Computed values

SmCrO3 in Pnma by DFT-PBE (remark: 4f levels left out) => calculated least direct gap 1.51 eV